Computed values

* A15 V3Ga (Pm-3n), +5.4% shear, axes [110] and [001]: HISS (remark: doubtful: the cells may differ in a second way, such as a distortion that only some of them made, so their differences needn't come from the stated change) frequency of the lowest Γ-point optical mode (negative values denote imaginary frequencies) 103.8 cm-1
* orthorhombic TiCoCu (Cmcm): DFT-r2SCAN (remark: without LO-TO splitting) maximum zone-center phonon frequency (no LO-TO splitting) 310 cm-1